compound & case & theory & remark & result \\
\hline
Ir in place of one Zr atom 4.6 Å below the Si-terminated ZrSi2(021) surface & axes c < a < b & RPBE on rescaled rev-vdW-DF2 geometries & the same calculation in rev-vdW-DF2 missed its lab check on pure metals & Ir-for-Zr substitution energy vs. solid iridium and zirconium 2.62 eV \\
Hf in place of one Ti atom 3.1 Å below the Si/Ti-terminated TiSi(210) surface & axes b < c < a & BEEF-vdW on rescaled rev-vdW-DF2 geometries & the same calculation in rev-vdW-DF2 missed its lab check on pure metals & Hf-for-Ti substitution energy vs. solid hafnium and titanium 0.01 eV; energy change on moving the impurity to this site from an equivalent site 5.1 Å below the surface -0.09 eV \\
In atom occupying an Zr site in amorphous ZrB$_{2}$ & mean of the per-site values & RPBE on r2SCAN geometries & not checked against measurements; a learned potential made the glass & ΔE$_{sub}$, reference: bulk In, bulk Zr 3.30 eV \\
Sb in place of one Ti atom 2.2 Å below the TiN(100) surface & - & BEEF-vdW on rescaled rev-vdW-DF2 geometries & the same calculation in rev-vdW-DF2 missed its lab check on pure metals; run without spin, though it may be magnetic & ΔE$_{sub}$ (Sb from SbH$_{3}$(g) − 3/2 H$_{2}$(g), Ti to Ti(s)) 6.80 eV; energy change on moving the impurity to this site from an equivalent site 4.2 Å below the surface 0.27 eV \\
Sn atom occupying an Ta site in amorphous Ni$_{50}$Ta$_{50}$ & mean of the per-site values & DFT-r2SCAN & not checked against measurements; a learned potential made the glass; only 2 sites gave a value & ΔE$_{sub}$, reference: bulk Sn, bulk Ta 0.05 eV \\
Zn in place of one Ti atom 1.3 Å below the Si-terminated C49-TiSi2(021) surface & axes a < c < b, Zn relaxes off the site & BEEF-vdW on rescaled rev-vdW-DF2 geometries & the same calculation in rev-vdW-DF2 missed its lab check on pure metals; the real surface would probably be partly covered by its own adatoms & Zn-for-Ti substitution energy vs. solid zinc and titanium 2.38 eV \\
Bi atom occupying an Ta site in amorphous Ta$_{50}$Si$_{20}$N$_{30}$ & mean of the per-site values & DFT-r2SCAN & not checked against measurements; a learned potential made the glass & ΔE$_{sub}$, reference: bulk Bi, bulk Ta 3.86 eV \\
Pt on Ti's site in amorphous TiSi & mean over sites & DFT-r2SCAN & not checked against measurements; a learned potential made the glass & ΔE$_{sub}$, reference: bulk Pt, bulk Ti 0.16 eV \\
Ta atom occupying an Ni site in amorphous Ni$_{50}$Ta$_{50}$ & mean of the per-site values & DFT-r2SCAN & not checked against measurements; a learned potential made the glass; only 2 sites gave a value & ΔE$_{sub}$, reference: bulk Ta, bulk Ni 1.06 eV \\
In atom occupying an Ni site in amorphous Ni$_{50}$Ta$_{50}$ & mean of the per-site values & DFT-r2SCAN & not checked against measurements; a learned potential made the glass; only 2 sites gave a value & ΔE$_{sub}$, reference: bulk In, bulk Ni 1.44 eV \\
Y atom occupying an Ru site in amorphous Ru$_{50}$Ti$_{50}$ & mean of the per-site values & RPBE on r2SCAN geometries & not checked against measurements; a learned potential made the glass & ΔE$_{sub}$, reference: bulk Y, bulk Ru 1.53 eV \\
substitutional In at the Ni site 4.3 Å below the Al-terminated NiAl(100) surface & - & RPBE on rescaled rev-vdW-DF2 geometries & the same calculation in rev-vdW-DF2 missed its lab check on pure metals; the clean slab may be magnetic & In-for-Ni substitutional energy with μ(In) = E(InH$_{3}$, gas) − (3/2)E(H$_{2}$, gas) and μ(Ni) = E(FM bulk Ni) per atom 1.40 eV \\
Pd substituting for one Si atom at a depth of 4.2 Å in Si-terminated RhSi(011) (MnP structure) & cell edges b₀ < a₀ < c₀ & BEEF-vdW on rescaled rev-vdW-DF2 geometries & the same calculation in rev-vdW-DF2 missed its lab check on pure metals & Pd-for-Si substitution energy vs. solid palladium and silicon 2.91 eV \\
Rh in place of one Ru atom 4.2 Å below the Ru(0001) surface & - & RPBE on rescaled rev-vdW-DF2 geometries & the same calculation in rev-vdW-DF2 missed its lab check on pure metals & Rh-for-Ru substitution energy vs. solid rhodium and ruthenium -0.04 eV \\
Sc in place of one Mo atom 1.5 Å below the Si-terminated Mo3Si(110) surface & - & RPBE on rescaled rev-vdW-DF2 geometries & the same calculation in rev-vdW-DF2 missed its lab check on pure metals & Sc-for-Mo substitution energy vs. solid scandium and molybdenum 0.10 eV; energy change on moving the impurity to this site from an equivalent site 4.1 Å below the surface -0.01 eV \\
single Ir-for-Si substitution in the top atomic plane of the Mo/Si-terminated tetragonal MoSi$_{2}$(110) slab & - & r2SCAN+rVV10 on rescaled rev-vdW-DF2 geometries & the same calculation in rev-vdW-DF2 missed its lab check on pure metals & Ir-for-Si substitution energy vs. solid iridium and silicon -0.13 eV; energy change on moving the impurity to this site from an equivalent site 4.5 Å below the surface -3.25 eV \\